Computed values

With PBEsol + non-self-consistent spin-orbit coupling on rescaled r2SCAN geometries, we obtain for an unsupported 0.78-nm-thick nanosheet with (110) faces, made of Mo3Si (Pm-3n, no. 223) (9 atomic layers, both faces Si-terminated, 300 K, current along [1-10]) (remark: not checked against measurements) a ballistic Landauer conductance per unit width at μ − EF = -0.2 eV of 4.66 G₀/nm, a ballistic Landauer conductance per unit width at μ − EF = -0.1 eV of 5.66 G₀/nm, a ballistic Landauer conductance per unit width at μ − EF = +0.1 eV of 4.61 G₀/nm and a ballistic Landauer conductance per unit width at μ − EF = +0.2 eV of 4.89 G₀/nm.

With a collision-limit estimate on ωB97M(2)//PBE0-D3(BJ) with Lindemann falloff, we obtain for the gas-phase reaction CH3CCCCH → CH2CCCCH + H (remark: not checked against measurements) a log10 of the upper limit to the rate constant in s⁻¹ at 300 °C in 100 Pa of N2 of -17.2.

With r2SCAN-D4/SMD//B3LYP-D4, we obtain for the aqueous cleavage of the Hf-O bond of Hf(OH)3-OHf(OH)3 (a cluster model of HfO2) by acid hydrolysis with H3O⁺ (3 further explicit waters, etchant at 1 mol/L, hydrolysis) (remark: this method missed its lab check; the change with temperature is unreliable; the metal has fewer neighbors than in many solids, so may react far more easily than its film; the metal may hold too few waters; ωB97M-V's barriers on metals are below measured ones; forms with a further bridge, which can be much lower, were left out) a log10(k_Eyring/s⁻¹) per bond at 80 °C with 1 mol/L etchant of 3.5 and a log10(k_Eyring/s⁻¹) per bond at 160 °C with 1 mol/L etchant of 5.0.

With PBEsol on HSE06 geometries, we obtain for a vacancy–vacancy defect pair (V_O–V_O) in zircon-type HfSiO4 (charge +1, spin 1/2, about C2v symmetry, nucleus: Si with 2 O at 1.66 Å, with the most spin) a N↑ − N↓ in the atom's Voronoi cell of 0.365 electrons.

With PBE0-D3(BJ)//ωB97X-D3(BJ), we obtain for the RuF5···Si2H6 precursor complex on the gas-phase silylation pathway to Ru(SiH3)F4 + SiH3F (quartet) (remark: not checked against measurements) a ΔH(298 K) relative to separated reactants of -80.5 kJ mol⁻¹.

With transition-state theory on optB88-vdW//r2SCAN+rVV10, we obtain for MoO2Br2 adsorbed on a full inhibitor layer of acetylacetone (enol) (bound by Hacac + OH* → C5H7O2* + H2O; 3.6 per nm²), less one molecule per cell, on amorphous Al2O3 with 7.2×10¹⁴ OH/cm² (1.11 nm² cell, gas at 10 Pa) (remark: not checked against measurements; one patch of a glass that a learned potential made; the slab has a lower form; with estimated vibrations) a log10 of the equilibrium fractional coverage of the molecular (non-dissociated) precursor state at 400 °C, ignoring its reactions of -6.1.

Calculations on CH3C(CH)CH2 adsorbed on the Mo(321) surface with r2SCAN+rVV10//rev-vdW-DF2 (remark: the same calculation in rev-vdW-DF2 missed its lab check) yield a formation energy with CH4(g) and H2(g) as reference states of 2.15 eV.

Calculations on polar orthorhombic (Pca21) Hf0.5Zr0.5O2 with Al on 6.25% of the cation sites and compensating vacancies on 1.56% of the O sites ((001) film at -1% biaxial strain, one quasi-random Hf15Zr15Al2O63 cell, single domain, axis 1 the long one and 3 along the polarization as counted from fluorite) with LDA (remark: not checked against measurements) yield a d33,f (clamped film, out-of-plane) of -2.19 pm/V.

Calculations on the gas-phase dissociative electron attachment e⁻ + Rh(acac)(C2H4) → Rh(C2H4) + acac⁻ (acac: acetylacetonato) with B2GP-PLYP-D3(BJ)//ωB97X-D3(BJ) (remark: not checked against measurements) yield a reaction threshold energy from thermochemistry at 0 K of 0.73 eV.

Calculations on MoCl5 adsorbed on a full inhibitor layer of butylamine (bound by BuNH2 → C4H10N* + ½ H2; 6.1 per nm²), less one molecule per cell, on W (110), bare (1.48 nm² cell) with transition-state theory on r2SCAN+rVV10 (remark: not checked against measurements; it binds more strongly between the inhibitors; the adsorbed precursor is ionized, so this holds only at about one per cell; with estimated vibrations) yield an activation energy for molecular desorption from the Arrhenius equation at 400 °C of 1.71 eV, a log10 of the prefactor of molecular desorption in s⁻¹ at 400 °C of 16.8, a log10 of the molecular desorption rate constant in s⁻¹ at 250 °C of 0.3, a log10 of the molecular desorption rate constant in s⁻¹ at 400 °C of 4.0 and a log10 of the molecular desorption rate constant in s⁻¹ at 550 °C of 6.3.

Calculations on a Zr atom (bonded to 4 I, and to 3 Cu of the surface) of intact adsorbed ZrI4 on bare Cu(111) (coverage 1.14 per nm²) with PBEsol ΔSCF on r2SCAN+rVV10 geometries (remark: not checked against measurements; less sure for a transition metal in a compound) yield a ΔBE(Zr 3d5/2) vs. Zr bonded to 4 I in gas-phase ZrI4, after adding the work function Φ of the adsorbate-free surface of -2.74 eV.

With r2SCAN-D4//PBE0-D3(BJ), we obtain for the gas-phase reaction Hf(vinyl)Cl3 → HfHCl3 + C2H2 (remark: not checked against measurements) an enthalpy of reaction at 298 K of 207.5 kJ mol⁻¹.